beta-OsP4 [P-1, #2] was studied in DFT-HSE06, where its bandgap calculated with the HSE06 hybrid functional equals 1.99 eV. As measured, it has a band gap of 0.6 eV (h, triclinic, powder, 450 to 500 K, thermal gap, twice the resistivity activation energy, resistivity vs temperature).
La3FeN4 [Pmmm] was studied in DFT-HSE06, where its bandgap calculated with the HSE06 hybrid functional equals 0.00 eV.
Within DFT-HSE06, AuKPo2 [P4/mbm, #127] is found to have a bandgap calculated with the HSE06 hybrid functional of 0.74 eV.
Within DFT-HSE06, BaK2Pb [Pmmn, #59] is found to have a bandgap calculated with the HSE06 hybrid functional of 0.00 eV.
Within DFT-HSE06, Br2C2LuY [Cm, #8] is found to have a bandgap calculated with the HSE06 hybrid functional of 0.00 eV.
Au2LiSb2Sc [P-4m2, #115] was studied in DFT-HSE06, where its bandgap calculated with the HSE06 hybrid functional equals 0.00 eV.
Sb3AsO2S4 [P1] was studied in DFT-HSE06, where its bandgap calculated with the HSE06 hybrid functional equals 1.41 eV.
As2Pb2Sr [R-3m, #166] was studied in DFT-HSE06, where its bandgap calculated with the HSE06 hybrid functional equals 0.07 eV.